* triclinic CoGa5(BO3)6 [#2]: DFT (r2SCAN) volume 8.4 A^3/atom
* tetragonal Na2ThIr4Si4 [#139]: DFT (r2SCAN) volume 18.2 A^3/atom
* rhombohedral LiCuSi2B12 [#160]: DFT (r2SCAN) volume 8.8 A^3/atom
* rhombohedral Ti6BS13Cl [#146]: HSE06+D3 volume 20.1 A^3/atom
* tetragonal Mg4Cd3Se2S5 [#119]: DFT (r2SCAN) volume 24.6 A^3/atom
* tetragonal CoIr4Zn2SiB2 [#127]: DFT (r2SCAN) volume 11.8 A^3/atom
* monoclinic Al5SbSi2Te4 [#12]: r2SCAN+D4 volume 29.2 A^3/atom
* α-NaFeO2-type SrHfN2 [R-3m]: DFT (r2SCAN) volume 14.3 A^3/atom
* tetragonal TiAg2Al5 [#123]: DFT (r2SCAN) volume 15.9 A^3/atom
* orthorhombic La3NiBi [#62]: DFT (r2SCAN) volume 31.2 A^3/atom
* orthorhombic Cs2MgSn [#63]: DFT (r2SCAN) volume 46.5 A^3/atom
* orthorhombic Zr36Cd18N19 [#38]: DFT (r2SCAN) volume 16.8 A^3/atom
* orthorhombic Zn3Se2S [#36]: r2SCAN+rVV10 volume 21.4 A^3/atom
* trigonal La3SmNi4 [#156]: DFT (r2SCAN) volume 25.5 A^3/atom
* triclinic Mg16Sb8N23F [#1]: DFT (r2SCAN) volume 13.6 A^3/atom
* BeRe3N6 [Cmc21]: DFT (r2SCAN) volume 10.4 A^3/atom
* rhombohedral Y3Ge2 [#148]: DFT (PBEsol) volume 24.7 A^3/atom
* monoclinic Li2Co5O10 [#12]: DFT (r2SCAN) volume 9.5 A^3/atom
* orthorhombic NaAlGeO4 [#33]: DFT (r2SCAN) volume 13.8 A^3/atom
* rhombohedral Mg3InGaO6 [#160]: DFT (r2SCAN) volume 11.7 A^3/atom
* rhombohedral RbBiO3 [#148]: hybrid DFT (HSE06) volume 18.3 A^3/atom
* Cu2Te3 [Pmma]: DFT (r2SCAN) volume 25.1 A^3/atom
* orthorhombic GdFeSc30Te16S32 [#25]: r2SCAN+rVV10 volume 24.9 A^3/atom
* cubic PtSbPo [#198]: DFT (r2SCAN) volume 25.3 A^3/atom
* orthorhombic Cu2BeGeS4 [#31]: hybrid DFT (HSE06) volume 17.4 A^3/atom
* monoclinic Li7Be4Mo9Si14N36 [#8]: r2SCAN+rVV10 volume 9.5 A^3/atom
* tetragonal Pd2AuAl [#123]: DFT (r2SCAN) volume 15.1 A^3/atom
* Ba3BN3 [P4/mmm]: DFT (r2SCAN) volume 21.1 A^3/atom
* SnGeTeS [R3m]: r2SCAN+rVV10 volume 26.3 A^3/atom
* LiCuWO4 [R-3]: r2SCAN+U volume 14.0 A^3/atom
* inverse spinel CuFe2O4 [Imma]: DFT (r2SCAN) volume 10.5 A^3/atom
* tetragonal Zr2MoCN [#129]: DFT (r2SCAN) volume 13.3 A^3/atom